First-principles data

| Formula | Symmetry | Case | Theory | Remark | Result |
|---|---|---|---|---|---|
| nickel disilicide (NiSi2) | Fm-3m, #225 | disorder due to antisite defects, long-range order parameter S = 0.89, with 1 fully ordered and 0 fully disordered, static lattice, directionally averaged | LDA + Kubo-Greenwood on PBEsol geometries | not checked against measurements | ρ_res 59.0 uOhm cm |
| hydroxylated β-Ga2O3(010) with 5.8 terminal and 5.8 bridging OH/nm² | - | reaction O-H* + SnMe(NMe2)3 → O-SnMe(NMe2)2* + HNMe2 (first ligand exchange), in-plane supercell area 1.37 nm² | r²SCAN+rVV10 | - | net Bader charge of the reacting H atom at the saddle point 0.60 e; net Bader charge of the reacting Sn atom at the saddle point 2.16 e; net Bader charge of the reacting N atom at the saddle point -1.15 e |
| N on O's site in amorphous InGaZnO4 (cooled at 3 K/ps) | - | at an O site originally bonded to Ga at 1.88 Å, Zn at 2.02 Å, Zn at 2.10 Å, In at 2.29 Å | HISS | a learned potential made the glass; not checked against measurements, and a related check on crystals missed; one site in one model; includes a lasting rearrangement of the glass | (+1/-1) level's depth below the conduction band minimum 0.98 eV; (+1/-1) level relative to the valence band maximum 2.52 eV |
| TaP | I41md | free-standing 1.74 nm thick (112) film, 16 atomic layers, unlike faces with the top one Ta-terminated, 300 K, current along [11-1] | PBEsol + non-self-consistent spin-orbit coupling on rescaled r²SCAN geometries | not checked against measurements; functionals differ widely on its moments | ballistic conductance divided by width (Gb/W) 2.91 G₀/nm; G_ballistic/A 0.130 ×10¹⁵ S/m²; ratio of ballistic conductance per cross-sectional area to that of the bulk 5.53; fraction of bulk conductivity at the same constant scattering time 3.31 |
| interstitial O in amorphous In-Ga-Zn oxide (In:Ga:Zn = 1:1:2) | - | at a site where it rests at charge 0 as a peroxide ion, with O bonded to Zn at 2.01 Å, In at 2.17 Å, and O bonded to Zn at 1.97 Å, In at 2.29 Å | HISS | a learned potential made the glass; not checked against measurements, and a related check on crystals missed; a single hole may be bound too weakly; one site in one model; includes a lasting rearrangement of the glass | (0/-1) level's depth below the conduction band minimum 0.72 eV; (-1/-2) level's depth below the conduction band minimum 1.69 eV; acceptor ionization energy (0/-1) 2.70 eV; (-1/-2) level relative to the valence band maximum 1.73 eV |
| initially bare CoSi2(111), ending in a Si-Co-Si trilayer, after adsorbing 0.9 H per nm² | - | removal of one surface atom as Co(g), 1.10 nm² slab cell | rev-vdW-DF2//r²SCAN+rVV10 | not checked against measurements; an upper bound | energy cost of removal at the easiest site found, with any ligands abstracted from the surface 6.77 eV |
| wurtzite gallium nitride | - | tungsten in an interstitial position (W(i)), charge +3, spin 1/2, about Cs symmetry, nucleus: Ga with 4 N at 1.88 to 2.10 Å and 1 Ga at 2.49 Å, 3.75 Å from the atom with the most spin, mean of 2 alike | r²SCAN on HSE06 geometries | - | nuclear quadrupole coupling constant (NQCC) of gallium-69 -45.8 MHz; Voronoi spin population of the atom 0.004 electrons |
| elementary step CH3C* → CH2C* + H* at the Al/Ni-terminated (110) surface of NiAl | - | - | optB88-vdW//rev-vdW-DF2 | the same calculation in rev-vdW-DF2 missed its lab check | forward barrier Ea,fwd, referenced to the adsorbed reactant 0.94 eV |